First-principles data

With evGW0@r2SCAN, we obtain for trigonal Cd3 Mg1 Se4 [P3m1, No. 156] a computed energy band gap of 2.06 eV. With r2SCAN meta-GGA, we obtain for rhombohedral Fe5 W3 [R32, No. 155] a computed energy band gap of 0.00 eV. With DFT (PBEsol), we obtain for monoclinic Ba1 Bi1 O6 Sb1 Sr1 [Cm, No. 8] a computed energy band gap of 1.89 eV. With revPBE0, we obtain for monoclinic Cs1 O2 Sb1 [C2/c, No. 15] a computed energy band gap of 4.19 eV. Calculations on rhombohedral BaBiO3 [R-3, No. 148] with HSE06 hybrid DFT (remark: doubtful: the cell's symmetry or starting geometry may have kept it from a lower structure) yield a computed energy band gap of 1.00 eV. With HSE06 hybrid DFT, we obtain for tetragonal Cd1 Co1 O1 S1 [P4/nmm, No. 129] a computed energy band gap of 0.00 eV. With HSE06 hybrid DFT, we obtain for monoclinic Se2 Sn1 Sr1 [Cm, No. 8] a computed energy band gap of 0.78 eV. With HSE06 hybrid DFT, we obtain for monoclinic Al2 Ga1 In1 P4 [Cm, No. 8] (-3% isotropic strain within the (001) plane) a computed energy band gap of 1.89 eV. Calculations on tetragonal Al6 Ti1 Zr1 [P4/mmm, No. 123] with SCAN yield a computed energy band gap of 0.00 eV. Calculations on trigonal K2 O3 S1 [P-3m1, No. 164] with HSE06 hybrid DFT yield a computed energy band gap of 6.42 eV. With mBEEF, we obtain for rhombohedral Hg1 Pb3 Se3 Te1 [R3m, No. 160] a computed energy band gap of 0.71 eV. With WC, we obtain for tetragonal Cu1 Ga5 Y1 [P4/mmm, No. 123] a computed energy band gap of 0.00 eV. With r2SCAN meta-GGA, we obtain for LaScAl2 [Fm-3m] a computed energy band gap of 0.00 eV. With GW (G₀W₀@r2SCAN), we obtain for MgCdHg2Se4 [I-42m] a computed energy band gap of 1.10 eV. With AM05, we obtain for cubic Ge1 Ni1 [P2_13, No. 198] a computed energy band gap of 0.00 eV. Calculations on monoclinic Bi1 La1 Na2 Se4 [P2/m, No. 10] with DD-r2SCANH yield a computed energy band gap of 2.52 eV.